First-principles data

At the r²SCAN level, tetragonal Ga$_{2}$Sc$_{5}$Te in I4/mcm shows a Curie temperature of 297 K, a mean field temperature of 393 K, a Curie Weiss temperature of 391 K and a magnon bandwidth of 535 meV. According to r2SCAN+rVV10, triclinic InSrSe$_{2}$ in P1 has a mean Bader basin volume (Sr) of 20.5 Å³, a mean Bader basin volume (In) of 25.7 Å³ and a mean Bader basin volume (Se) of 39.8 Å³. According to r²SCAN, ErCrO4(OH) in P21/c has a hole mass (at 9° from the normal to the ab plane) of 2.8 m_e, a hole mass (along b) of 3.9 m_e and a hole mass (at 9° from a) of 14 m_e. At the GW (G₀W₀@HSE06) level, rhombohedral WScBa$_{2}$O$_{6}$ in R$\bar{3}$m shows a calculated least direct gap of 1.62 eV, a quasiparticle weight at valence top of 0.75 and a quasiparticle weight at conduction bottom of 0.78.